First-principles data

zinc-blende InP (F-43m), P on In's site next to a vacancy of In, charge -1, atom: In with 4 P at 2.52 to 2.60 Å, 4.0 Å from the defect by PBEsol ΔSCF on r²SCAN geometries (remark: such values missed their lab check, which had only other elements; one k-point can split like atoms by about 0.3 eV) -> core-level In 3d binding-energy shift (relative to the perfect crystal) -0.50 eV
dangling bond of As3≡Ga• type near the GaAs(110)/HfO$_{2}$ interface, 1.0 Å into the GaAs from interface 2, the lower (110) face of GaAs against HfO2, total charge 0, reaction: Ga• + HF → Ga-F + H by HISS (remark: one path at one site in one model; not checked against measurements) -> reaction energy from separated reactants to separated products 0.43 eV
diffusion of the interstitial H along the coincidence interface of Si-terminated CoSi2(111) with N-terminated wurtzite AlN(000-1), 9:13 surface unit cells, twist angle 13.9°, in-plane strain in AlN of 0.7% and 0.7% by RPBE (remark: the same calculation in r2SCAN missed its lab check; an idealized interface) -> segregation energy from the same defect in bulk CoSi2 (negative if bound) -0.86 eV
Ni-for-N substitution at one site 2.4 Å below the N-terminated epsilon-TaN(10$\bar{1}$1) surface by BEEF-vdW on rescaled rev-vdW-DF2 geometries (remark: the same calculation in rev-vdW-DF2 missed its lab check on pure metals) -> substitution energy (Ni taken from ferromagnetic solid Ni, N returned to gaseous NH3 minus 3/2 H2) 4.61 eV, segregation energy (from the like site 4.8 Å deep, negative if this site is favored) -0.75 eV